DFT results

Task: estimate the r²SCAN result for KBa2PtO6 (P4/mmm).
Answer: volume per atom 15 Å^3/atom

Q: What does PET-OMat-S (machine-learned potential) give for MnFe2Al4 (R-3m)?
A: The volume per atom is 14 Å^3/atom.